compound, space group, case, functional, remark, net magnetic moment μ [μ_B/atom]
LiNi2Cu3F12, Cmmm, -, DFT (r2SCAN), -, 0.07
vanadium niobium oxide VNbO4, I-4m2, biaxially strained by -1% in the (001) plane, DFT (PBE), -, 0.31
CuF2, Pbca, -, rVV10, not the ground state, 0.33
Mn2ZrTiO6, R3, "+3.6% biaxial strain in the (0001) plane, other dimensions held", hybrid DFT (HSE06), not the ground state, 1.00